Computed values

monoclinic Ba7Bi4O [C2/m, monoclinic] | HSE06+SOC | undoped Seebeck coefficient along the best-conducting direction at 600 K -909 μV/K | undoped Seebeck coefficient along the best-conducting direction at 900 K -644 μV/K | undoped Seebeck coefficient along the second-best conducting direction at 600 K -423 μV/K | undoped Seebeck coefficient along the second-best conducting direction at 900 K -331 μV/K | thermoelectric power of the undoped crystal along its least conducting principal axis at 600 K -667 μV/K | thermoelectric power of the undoped crystal along its least conducting principal axis at 900 K -468 μV/K
BaCuScTe3 [Cmcm] | r²SCAN+SOC (remark: The undoped crystal's own electrons and holes change the coefficient by 10 μV/K or more up to 10¹⁹ per cm³ at 600 K and up to 10¹⁹ at 900 K, and the second set's often at heavier doping and lower temperature too. Those values hang on the gap, and on giving electrons and holes the same relaxation time. r2SCAN usually makes a gap too narrow. HSE06 gives these bands a gap of 0.60 eV) | Seebeck coefficient S_c of the undoped material at 300 K 294 μV/K | Seebeck coefficient S_c of the undoped material at 600 K 190 μV/K | Seebeck coefficient S_c of the undoped material at 900 K 175 μV/K